amorphous InGaZnO4 with a low mass density of 5.24 g cm⁻³, In atom (bonded to 5 O; to 6 O without the defect; 2.97 Å from the defect) at interstitial H (charge +1; as a hydroxyl; nearest metals In at 2.8 Å, Zn at 2.9 Å, In at 3.0 Å, Zn at 3.0 Å and In at 3.1 Å) by r2SCAN meta-GGA (remark: such values missed their lab check, which had only other elements; a learned potential made the glass; includes a lasting rearrangement of the glass) -> quadrupole coupling C_Q of ¹¹⁵In 273 MHz, field-gradient asymmetry η 0.48
gaseous SnH(OMe)2, name: hydridodimethoxotin by ωB97M-V//ωB97X-D3(BJ) -> change in the cation's energy on relaxing from the neutral's geometry -1.05 eV, change in the anion's energy on relaxing from the neutral's geometry -0.73 eV